Computed values

compound  system  theory  remark  segregation energy from a substitutional site in bulk Mo (negative if bound) [eV]
Pd at a Σ = 13 (510)[001] symmetric tilt GB in body-centred cubic Mo  substitutional at a Mo site 1.6 Å from the GB plane, one solute per 0.76 nm²  DFT (r2SCAN)  this method missed its lab check  -0.38
Nb at the Mo(110)/TiN(111) coincidence interface with N-terminated TiN  substituting on the most open Mo site, one solute atom per 0.98 nm², matched at 14:13 surface cells, rotated by 0.8°, TiN strained by 0.2% and -2.7%  DFT (r2SCAN)  not checked against measurements; an idealized interface, with no sites tried inside the TiN  0.02